Calculated properties

r2SCAN meta-GGA run on Sc2Sn7 (Pmmn) finished: net moment = 0.00 μB/atom
r2SCAN+rVV10 run on CsGaTe₂ (#140) finished: net moment = 0.00 μB/atom
optB86b-vdW run on rhombohedral perovskite CsGeBr₃ finished: net moment = 0.00 μB/atom
r2SCAN+rVV10 run on CuGaSi₂As₄ (#82) finished: net moment = 0.00 μB/atom
r2SCAN+rVV10 run on CaTeO₃ (#14) finished: net moment = 0.00 μB/atom
r2SCAN+rVV10 run on CaMgGaP2 (R-3m) finished: net moment = 0.00 μB/atom
r2SCAN+rVV10 run on NaSH (Imm2) finished: net moment = 0.00 μB/atom
r2SCAN+rVV10 run on Li2CuVO4 (I-42m) finished: net moment = 0.00 μB/atom
r2SCAN meta-GGA run on HfPtSi (#62) finished: net moment = 0.00 μB/atom
r2SCAN+rVV10 run on Ac₂Ni₂Cl (#187) finished: net moment = 0.00 μB/atom
r2SCAN+rVV10 run on ThPSe (#139) finished: net moment = 0.00 μB/atom
r2SCAN meta-GGA run on Li₂VP₂ (#164) (remark: the magnetic order is undecided) finished: net moment = 0.23 μB/atom